Simulation summary

r²SCAN+rVV10 gives C12H28N12O2 in P-1 an average QTAIM atomic volume of C of 7.8 Å^3, an average QTAIM atomic volume of H of 5.5 Å^3, an average QTAIM atomic volume of O of 15.7 Å^3 and an average QTAIM atomic volume of N of 12.7 Å^3. r²SCAN gives Ca₂Ru₃Ir₂B₄ in Fmmm an absorptive part of the interband relative permittivity at 0.5 eV of 78, an absorptive part of the interband relative permittivity at 0.75 eV of 48, an absorptive part of the interband relative permittivity at 1 eV of 26, an absorptive part of the interband relative permittivity at 1.25 eV of 26, an absorptive part of the interband relative permittivity at 1.5 eV of 19 and an absorptive part of the interband relative permittivity at 2 eV of 10. r²SCAN gives Al₂GeO₄F₂ in Pnma an electron density-of-states effective mass of 0.46 m0, an effective conduction band density of states (300 K) of 7.7e+18 cm^-3, a splitting between the lowest and second-lowest conduction bands of 1.44 eV, an effective hole mass of 2.5 m0, a density-of-states mass m_d* for holes of 2.9 m0 and an effective DOS N_v (T = 300 K) of 1.2e+20 cm^-3. r²SCAN gives Ti₂Zn in Cmcm an absorptive part of the interband relative permittivity at 0.5 eV of 34, an absorptive part of the interband relative permittivity at 0.75 eV of 38, an absorptive part of the interband relative permittivity at 1 eV of 39, an absorptive part of the interband relative permittivity at 1.25 eV of 31, an absorptive part of the interband relative permittivity at 1.5 eV of 29 and an absorptive part of the interband relative permittivity at 2 eV of 24.